{"formula": "SbNbO4", "sg": "Cmc2_1", "xc": "MS0", "theoretical band gap [eV]": 2.38, "measured": "SbNbO4 (Pna21): band gap 3.12 eV (powder)"}
{"formula": "silver gallium selenide", "sg": "P-4m2", "xc": "TPSS", "ΔEf [eV per atom]": -0.39, "measured": "AgGaSe2 (I-42d): formation enthalpy -239.4 kJ/mol (298 K, EMF)"}
{"formula": "HfTiRhAu3", "sg": "P4mm", "case": "2 + 2 superlattice", "xc": "DFT (PBEsol)", "mean atomic volume [Å3/atom]": 16.8}
{"formula": "B19 TiPd", "sg": "Pmma", "xc": "WC", "D(E) averaged from about 0.4 eV below to about 0.4 eV above EF [states/eV per atom]": 1.180}
{"formula": "RbBrF", "sg": "I4/mmm", "xc": "DFT (PBEsol)", "ΔEf [eV per atom]": -1.91}
{"formula": "Ca2Pd4SnGeSi2", "sg": "P4mm", "case": "1 + 1 superlattice", "xc": "MACE-MPA-0 (machine-learned potential)", "mean atomic volume [Å3/atom]": 19.3}
{"formula": "Mo4IrRhCo2", "sg": "P4/nmm", "case": "2 + 2 superlattice", "xc": "DFT (r2SCAN)", "D(E) averaged from about 0.4 eV below to about 0.4 eV above EF [states/eV per atom]": 0.644}
{"formula": "SnHgSe2", "case": "freestanding sheet, two layers, parallel, Se over Sn", "xc": "DFT-LDA", "remark": "doubtful", "electron work function [eV]": 4.44}
{"formula": "PdPtTe2", "sg": "P-6m2", "case": "4 + 4 superlattice", "xc": "SevenNet-l3i5 (machine-learned potential)", "mean atomic volume [Å3/atom]": 22.5}
{"formula": "PbZnSeTe", "case": "freestanding sheet, two layers, turned 180°, Se over Zn", "xc": "HISS", "remark": "doubtful", "electron affinity χ [eV]": 4.34}
{"formula": "SnPbMg2Se2Te2", "sg": "P3m1", "case": "2 + 2 superlattice", "xc": "DFT (r2SCAN)", "remark": "doubtful", "average electron effective mass [mₑ]": 0.41}
{"formula": "Nb2Ta2Co6AgIr", "sg": "R3m", "case": "1 + 1 superlattice", "xc": "PBEsol+DMFT", "largest long-lived d-shell local moment in the paramagnetic state [Bohr magnetons]": 0.282, "maximum instantaneous local moment of a d shell [Bohr magnetons]": 1.771, "quasiparticle mass renormalization": 1.337}